DFT results

Crystal & System & Theory & Calculated largest E_g near the Fermi energy [eV] & Calculated highest occupied to lowest unoccupied eigenvalue gap [eV] & Total spin moment per cell [Bohr magnetons] & Maximum local spin moment [Bohr magnetons] \\
\hline
beta-iron(II) sulphate & neutral O-site vacancy (1-fold site), 48-atom host supercell & LC-ωPBE & 9.665 & 9.665 & 32 & 3.567 \\